Calculated properties

[GW (G0W0@PBEsol)] MoSTe [R3m], +1.2% biaxial strain in the (0001) plane: calculated smallest direct gap = 1.713 eV
[GGA-PBE] molybdenum diselenide, 2D sheet: calculated smallest direct gap = 1.447 eV
[HSE] YScN2 [P2/m]: calculated smallest direct gap = 0.929 eV
[PBE0] barium dititanate [C2], -1.2% biaxial strain in the (100) plane: calculated smallest direct gap = 4.801 eV
[GGA-PBE] ZrGeO4 [I41/a], +2.4% biaxial strain in the (110) plane, other dimensions held: calculated smallest direct gap = 3.705 eV
[GGA-PBEsol] Mg2CdZnO4 [Pmm2]: calculated smallest direct gap = 2.132 eV
[HSE06@PBE] wurtzite magnesium telluride [P6_3mc], +0.75% biaxial strain in the (0001) plane: calculated smallest direct gap = 3.049 eV [measured: unstrained MgTe (β, wurtzite, P63mc): band gap 3.49 eV (direct)]
[r2SCAN+D3(BJ)] bismuth pentafluoride [P6_3/mmc] (remark: doubtful): calculated smallest direct gap = 2.808 eV
[HSE06@PBE] Sr4ICl7 [Pm]: calculated smallest direct gap = 5.433 eV
[SCAN] hexagonal zinc sulfide, -1.5% biaxial strain in the (0001) plane, other dimensions held: calculated smallest direct gap = 2.866 eV [measured: unstrained ZnS (2H, P63mc): band gap 3.91 eV (2 K, gap at Gamma)]
[HSE06@PBE] ordered AlP0.75As0.25 [P-4m2]: calculated smallest direct gap = 2.255 eV
[PBEsol+D3(BJ)] In2GaAlS6 [R3]: calculated smallest direct gap = 0.738 eV
[r²SCAN] GaScO3 [R3c]: calculated smallest direct gap = 4.267 eV
[GLLB-SC] PbCdS2 [Pmmn]: calculated smallest direct gap = 2.108 eV
[HSE] GaIn5Se6, 2D sheet, +3% biaxial strain in its plane: calculated smallest direct gap = 2.049 eV
[HSE06@PBE] ferroelectric LiNbO3 [R3c], started as R3c: calculated smallest direct gap = 5.511 eV [measured: smallest direct gap 4.0 eV (single crystal, 298 K, direct transition)]
[r2SCANh] Hf2ZrGeO8 [Amm2]: calculated smallest direct gap = 3.808 eV
[DFT-LDA] InAlN2 [P3m1]: calculated smallest direct gap = 0.316 eV [measured: Al0.5In0.5N (alloy, wurtzite, P63mc): optical gap 2.56 eV (film, sputtered on sapphire, degenerate n-type 10^20-10^21 cm-3, Burstein-Moss shifted)]
[GW (G0W0@PBE)] cubic cesium lead bromide: calculated smallest direct gap = 2.682 eV
[HSE06@PBE] NaK3Te2O6 [P-3]: calculated smallest direct gap = 5.084 eV
[GGA-PBEsol] PdN6H12O4 [C2/m] (remark: doubtful: the gap is so narrow that the bands may be crossed or inverted): calculated smallest direct gap = 0.157 eV
[HSE03] Ti3Sr2BaO9 [P4/mmm]: calculated smallest direct gap = 3.186 eV
[DFT-LDA] ordered Sn0.5Ge0.5O [P4mm]: calculated smallest direct gap = 1.579 eV
[BLYP] SnTi3O8 [Immm]: calculated smallest direct gap = 1.606 eV